Simulation summary

PBEsol ΔSCF on r2SCAN+rVV10 geometries run on adsorbate-free wurtzite-type ZnO(10-10), surface Zn atom (bonded to 3 O, and to Cl of the adsorbate; 0.1 Å below the adsorbate-free surface's top heavy atom; one of 2 alike) beside intact adsorbed HfCl4, adsorption density 0.75 nm⁻² (remark: its lab check passed, but had no case like this; its calibration, in a metal, may not carry over) finished: BE(Zn 2p3/2) relative to E_vac of the surface prior to adsorption (single-line experimental calibration) = 1026.98 eV